DFT results

pyrite-type platinum pernitride, +1.6% biaxial strain in the (001) plane by r²SCAN -> hole mass (harmonic mean over directions) 0.226 m_e, energy relative to the unstrained cell 11.76 meV/atom, mean in-plane stress, positive in tension 12.08 GPa
orthorhombic B4AlP3As2 in Imm2 by r²SCAN -> hole mass (harmonic mean over directions) 0.298 m_e, shear modulus (Hill average) 114.7 GPa, Young's modulus (Hill average) 268.5 GPa, Poisson's ratio (Hill average) 0.170, Vickers hardness (empirical estimate) 17.32 GPa
monoclinic Ga2AlP3 in Cm by GGA-PBEsol -> hole mass (harmonic mean over directions) 0.305 m_e
tetragonal hafnia, +1.6% uniaxial strain along [110], other dimensions held by HSE06 (remark: doubtful) -> hole mass (harmonic mean over directions) 1.464 m_e